{"formula": "amorphous InGaZnO4 of low density (5.53 g/cm³)", "case": "O atom (neighbours Ga at 1.84 Å (which has 4 O), Ga at 1.87 Å (4 O), In at 2.18 Å (6 O)), defect-free, quenched sample 4", "xc": "LAK ΔSCF on r²SCAN geometries", "remark": "not checked against measurements; a learned potential made the glass", "O 1s core-level shift (CLS) from the mean O binding energy in the pristine film [eV]": 0.30}